Crystal & Space group & Case & Method & Remark & ⁷³Ge A-tensor principal component with the smallest absolute value [MHz] & ⁷³Ge principal hyperfine coupling constant of intermediate magnitude [MHz] & Principal ⁷³Ge HFCC of greatest magnitude [MHz] \\
\hline
β-silicon nitride & P63/m & substitutional Ge impurity at the N site, charge +2, spin 1/2, on the N site with 3 Si at a mean 1.73 Å, about C1 symmetry, nucleus: Ge with 1 N at 2.07 Å and 3 Si at 2.23 to 2.35 Å, part of the defect and with the most spin & HSE06 & this charge is never the stable one; the isotropic part lacks core polarization & -25.9 & 54.8 & 56.0 \\
rutile GeO2 & P42/mnm & N on O's site next to a vacancy of O, charge +2, spin 1/2, about C2v symmetry, nucleus: Ge with 4 O at 1.76 to 1.88 Å and 1 N at 1.86 Å, 1.86 Å from the atom with the most spin, mean of 2 alike & HSE06 & the isotropic part lacks core polarization & 21.8 & 22.1 & 23.4 \\
zincblende Si0.5Ge0.5 & - & Si monovacancy, an ordered alloy, charge -2, spin 1, about C3v symmetry, nucleus: Ge with 3 Si at 2.41 to 2.44 Å, with the most spin, mean of 3 alike & HSE06 & the ground state is unsure; the isotropic part lacks core polarization & -105 & -105 & -124 \\
diamond-cubic germanium & - & O interstitial complexed with a vacancy, at the measured lattice, charge -1, spin 1/2, about Cs symmetry, nucleus: Ge with 4 Ge at 2.45 to 2.49 Å, 4.3 Å from the atom with the most spin & HSE06 & probably depends on the cell's size; sensitive to the k-mesh; the isotropic part lacks core polarization & -16.0 & -16.5 & -21.3 \\
bixbyite indium oxide & Ia-3 & substitutional N impurity at the O site complexed with a substitutional Ge impurity at the In site, charge +3, spin 1/2, on the In site with 6 O at a mean 2.19 Å, about C1 symmetry, nucleus: Ge with 4 O at 1.84 to 1.93 Å and 1 N at 1.87 Å, part of the defect, 1.87 Å from the atom with the most spin & HSE06 & the isotropic part lacks core polarization & 20.2 & 20.6 & 22.0 \\
quartz (silica) & P3221 & O monovacancy complexed with a substitutional Ge impurity at the Si site, charge -1, spin 1/2, about C1 symmetry, nucleus: Ge with 3 O at 1.84 to 1.87 Å and 1 Si at 2.62 Å, part of the defect and with the most spin & HSE06 & a lower, rearranged state exists; the isotropic part lacks core polarization & -488 & -494 & -525 \\
α-gallium nitride & - & Ga monovacancy complexed with a substitutional Ge impurity at the Ga site, charge 0, spin 1, about C1 symmetry, nucleus: Ge with 4 N at 1.79 to 1.91 Å, part of the defect, 5.12 Å from the atom with the most spin & HSE06 & the isotropic part lacks core polarization & 0.14 & 0.19 & 0.22 \\